[DFT (r2SCAN)] monoclinic AlN3SiSr (P2_1, no. 4): vibrational free energy (50 K) = 88 meV/atom, vibrational free energy (100 K) = 87 meV/atom, vibrational free energy (200 K) = 81 meV/atom, vibrational free energy (298 K) = 69 meV/atom, vibrational free energy (600 K) = 0.0 meV/atom, vibrational free energy (1000 K) = -144 meV/atom
[DFT (r2SCAN)] DyVO4 (I41/a): vibrational free energy (50 K) = 72 meV/atom, vibrational free energy (100 K) = 70 meV/atom, vibrational free energy (200 K) = 61 meV/atom, vibrational free energy (298 K) = 45 meV/atom, vibrational free energy (600 K) = -39 meV/atom, vibrational free energy (1000 K) = -205 meV/atom
[DFT (r2SCAN)] MgSnN2 (Pna21): vibrational free energy (50 K) = 73 meV/atom, vibrational free energy (100 K) = 72 meV/atom, vibrational free energy (200 K) = 64 meV/atom, vibrational free energy (298 K) = 50 meV/atom, vibrational free energy (600 K) = -29 meV/atom, vibrational free energy (1000 K) = -187 meV/atom
[DFT (r2SCAN)] LiZnN (F-43m): vibrational free energy (50 K) = 68 meV/atom, vibrational free energy (100 K) = 66 meV/atom, vibrational free energy (200 K) = 59 meV/atom, vibrational free energy (298 K) = 44 meV/atom, vibrational free energy (600 K) = -37 meV/atom, vibrational free energy (1000 K) = -201 meV/atom
[DFT (r2SCAN)] monoclinic sodium beryllium fluoride Na2BeF4 (P2_1/c, no. 14): vibrational free energy (50 K) = 61 meV/atom, vibrational free energy (100 K) = 59 meV/atom, vibrational free energy (200 K) = 47 meV/atom, vibrational free energy (298 K) = 27 meV/atom, vibrational free energy (600 K) = -70 meV/atom, vibrational free energy (1000 K) = -256 meV/atom
[DFT (r2SCAN)] Sc(H2PO4)3 (R3c): vibrational free energy (50 K) = 152 meV/atom, vibrational free energy (100 K) = 150 meV/atom, vibrational free energy (200 K) = 143 meV/atom, vibrational free energy (298 K) = 130 meV/atom, vibrational free energy (600 K) = 64 meV/atom, vibrational free energy (1000 K) = -68 meV/atom
[r²SCAN+rVV10] C4H8Cl2NpO3 (C2/c): vibrational free energy (50 K) = 192 meV/atom, vibrational free energy (100 K) = 190 meV/atom, vibrational free energy (200 K) = 181 meV/atom, vibrational free energy (298 K) = 168 meV/atom, vibrational free energy (600 K) = 106 meV/atom, vibrational free energy (1000 K) = -16 meV/atom
[DFT (r2SCAN)] tetragonal intermetallic YAg2 (I4/mmm, no. 139): vibrational free energy (50 K) = 19 meV/atom, vibrational free energy (100 K) = 12 meV/atom, vibrational free energy (200 K) = -16 meV/atom, vibrational free energy (298 K) = -56 meV/atom, vibrational free energy (600 K) = -222 meV/atom, vibrational free energy (1000 K) = -503 meV/atom
[DFT (r2SCAN)] rhombohedral B6Ba7GaO18 (R-3, no. 148): vibrational free energy (50 K) = 79 meV/atom, vibrational free energy (100 K) = 77 meV/atom, vibrational free energy (200 K) = 64 meV/atom, vibrational free energy (298 K) = 44 meV/atom, vibrational free energy (600 K) = -50 meV/atom, vibrational free energy (1000 K) = -227 meV/atom
[DFT (r2SCAN)] rhombohedral AgO3Ta (R3c, no. 161): vibrational free energy (50 K) = 53 meV/atom, vibrational free energy (100 K) = 50 meV/atom, vibrational free energy (200 K) = 35 meV/atom, vibrational free energy (298 K) = 12 meV/atom, vibrational free energy (600 K) = -98 meV/atom, vibrational free energy (1000 K) = -301 meV/atom
[DFT (r2SCAN)] hexagonal sodium calcium indium phosphide Na3Ca3InP4 (P6_3mc, no. 186): vibrational free energy (50 K) = 32 meV/atom, vibrational free energy (100 K) = 28 meV/atom, vibrational free energy (200 K) = 9 meV/atom, vibrational free energy (298 K) = -20 meV/atom, vibrational free energy (600 K) = -153 meV/atom, vibrational free energy (1000 K) = -388 meV/atom
[DFT (r2SCAN)] rhombohedral titanium ruthenium antimonide Ti2Ru3Sb2 (R3m, no. 160): vibrational free energy (50 K) = 36 meV/atom, vibrational free energy (100 K) = 33 meV/atom, vibrational free energy (200 K) = 18 meV/atom, vibrational free energy (298 K) = -7 meV/atom, vibrational free energy (600 K) = -127 meV/atom, vibrational free energy (1000 K) = -346 meV/atom
[r²SCAN+U] trigonal silver nickel iron fluoride AgNiFeF6 (P-31c, no. 163): vibrational free energy (50 K) = 48 meV/atom, vibrational free energy (100 K) = 45 meV/atom, vibrational free energy (200 K) = 31 meV/atom, vibrational free energy (298 K) = 7 meV/atom, vibrational free energy (600 K) = -103 meV/atom, vibrational free energy (1000 K) = -308 meV/atom
[DFT (r2SCAN)] CaAu2F8 (I422): vibrational free energy (50 K) = 50 meV/atom, vibrational free energy (100 K) = 47 meV/atom, vibrational free energy (200 K) = 32 meV/atom, vibrational free energy (298 K) = 9 meV/atom, vibrational free energy (600 K) = -103 meV/atom, vibrational free energy (1000 K) = -308 meV/atom
[r²SCAN+rVV10] monoclinic calcium bismuth antimonide Ca8Bi3Sb3 (C2, no. 5): vibrational free energy (50 K) = 21 meV/atom, vibrational free energy (100 K) = 15 meV/atom, vibrational free energy (200 K) = -12 meV/atom, vibrational free energy (298 K) = -50 meV/atom, vibrational free energy (600 K) = -211 meV/atom, vibrational free energy (1000 K) = -485 meV/atom
[r²SCAN+U] monoclinic zinc iron gallium oxide Zn3Fe8GaO16 (Pm, no. 6): vibrational free energy (50 K) = 65 meV/atom, vibrational free energy (100 K) = 64 meV/atom, vibrational free energy (200 K) = 56 meV/atom, vibrational free energy (298 K) = 41 meV/atom, vibrational free energy (600 K) = -42 meV/atom, vibrational free energy (1000 K) = -208 meV/atom
[r²SCAN+rVV10] rhombohedral ordered Ba0.5Sr0.5Te (R-3m, no. 166): vibrational free energy (50 K) = 15 meV/atom, vibrational free energy (100 K) = 7 meV/atom, vibrational free energy (200 K) = -25 meV/atom, vibrational free energy (298 K) = -68 meV/atom, vibrational free energy (600 K) = -247 meV/atom, vibrational free energy (1000 K) = -545 meV/atom
[r²SCAN+rVV10] orthorhombic strontium zinc bismuth arsenide Sr2ZnBiAs (Cmc2_1, no. 36): vibrational free energy (50 K) = 19 meV/atom, vibrational free energy (100 K) = 12 meV/atom, vibrational free energy (200 K) = -16 meV/atom, vibrational free energy (298 K) = -56 meV/atom, vibrational free energy (600 K) = -222 meV/atom, vibrational free energy (1000 K) = -502 meV/atom
[DFT (r2SCAN)] chernovite (AsO4Y): vibrational free energy (50 K) = 73 meV/atom, vibrational free energy (100 K) = 72 meV/atom, vibrational free energy (200 K) = 64 meV/atom, vibrational free energy (298 K) = 48 meV/atom, vibrational free energy (600 K) = -36 meV/atom, vibrational free energy (1000 K) = -200 meV/atom
[r²SCAN+rVV10] Ba3GeS5 (I4/mcm): vibrational free energy (50 K) = 30 meV/atom, vibrational free energy (100 K) = 24 meV/atom, vibrational free energy (200 K) = 2 meV/atom, vibrational free energy (298 K) = -31 meV/atom, vibrational free energy (600 K) = -176 meV/atom, vibrational free energy (1000 K) = -427 meV/atom
[DFT (r2SCAN)] orthorhombic LaO3Sc: vibrational free energy (50 K) = 58 meV/atom, vibrational free energy (100 K) = 56 meV/atom, vibrational free energy (200 K) = 46 meV/atom, vibrational free energy (298 K) = 28 meV/atom, vibrational free energy (600 K) = -66 meV/atom, vibrational free energy (1000 K) = -246 meV/atom
[r²SCAN+rVV10] orthorhombic Cd3S2Te (Fdd2, no. 43): vibrational free energy (50 K) = 26 meV/atom, vibrational free energy (100 K) = 19 meV/atom, vibrational free energy (200 K) = -6 meV/atom, vibrational free energy (298 K) = -43 meV/atom, vibrational free energy (600 K) = -198 meV/atom, vibrational free energy (1000 K) = -463 meV/atom
[DFT (r2SCAN)] Ba2As6O11 (P1): vibrational free energy (50 K) = 59 meV/atom, vibrational free energy (100 K) = 55 meV/atom, vibrational free energy (200 K) = 41 meV/atom, vibrational free energy (298 K) = 18 meV/atom, vibrational free energy (600 K) = -89 meV/atom, vibrational free energy (1000 K) = -287 meV/atom
[r²SCAN+rVV10] Ca2In2S5 (P-3m1): vibrational free energy (50 K) = 36 meV/atom, vibrational free energy (100 K) = 33 meV/atom, vibrational free energy (200 K) = 16 meV/atom, vibrational free energy (298 K) = -11 meV/atom, vibrational free energy (600 K) = -136 meV/atom, vibrational free energy (1000 K) = -361 meV/atom